Computed values

| formula | space group | case | theory | remark | result |
|---|---|---|---|---|---|
| RbPb2PBr2 | P-6m2, #187 | -1% biaxial strain in the (0001) plane | r²SCAN | without LO-TO splitting | maximum zone-center phonon frequency (no LO-TO splitting) 225 cm-1 |
| NbMo3 | Cmmm, #65 | - | TPSS | - | electronic DOS in a window of about ±0.2 eV centered on the Fermi energy 0.493 states/eV per atom; mean magnitude of the group velocity on the Fermi surface 7.187 10⁵ m/s |
| CoAgAl | I4mm, #107 | - | r²SCAN | - | mean magnitude of the group velocity on the Fermi surface 4.696 10⁵ m/s |
| Mg2SnBr6 | - | 2D sheet, -3% biaxial strain in its plane | HSE06@PBE | - | IP 6.73 eV |
| AsAlNSb | P3m1, #156 | - | vdW-DF | - | computed E_g 0.00 eV |
| BaZn2V2O8 | P-3m1, #164 | - | PBE+U | - | E_f -2.39 eV/atom |
| PtCd2Zn | P4/mmm, #123 | - | LDA | - | electronic DOS in a window of about ±0.2 eV centered on the Fermi energy 0.336 states/eV per atom; mean magnitude of the group velocity on the Fermi surface 9.715 10⁵ m/s |
| Sc2TaVO8 | I-4, #82 | -1.5% biaxial strain in the (001) plane | r²SCAN | - | unit-cell parameter a 4.861 Å; c-axis lattice parameter 10.66 Å; crystal density 5.932 g/cm³; mean NN distance 1.857 Å; d_min(O–first shell) 1.723 Å; d_max from O to its first coordination shell 2.222 Å |
| stannite Ag2CdSnS4 | - | - | PBEsol | - | average volume per atom 23.8 Å³/atom |
| Ga7AlP6Sb2 | Pm, #6 | - | PBE | doubtful: it includes the strain energy of another functional's geometry | E_f -0.29 eV/atom |
| Ir2PtNiSi4 | Pm, #6 | - | PBE | - | average volume per atom 14.2 Å³/atom |
| LiMgAs | Pnma, #62 | - | PBEsol | - | B_0 47 GPa |
| ZrTiN2 | R-3m, #166 | -3.6% uniaxial strain along [11-20], other dimensions held | PBEsol | - | electronic DOS in a window of about ±0.2 eV centered on the Fermi energy 0.374 states/eV per atom |
| NaLi2CuHfSe4 | P-42m, #111 | - | rVV10 | - | electron band mass 0.52 m_0 |
| BaNiGaF7 | C2/c, #15 | - | PBE+U | - | total magnetic moment per atom 0.20 μ_B/atom |
| vacancy-ordered double perovskite potassium hexabromostannate | Fm-3m, #225 | -1.5% biaxial strain in the (110) plane, other dimensions held | PET-MAD-S 1.6 (machine-learned potential) | - | strain energy per atom 1.805 meV atom⁻¹; mean biaxial stress (tension positive) -0.617 GPa |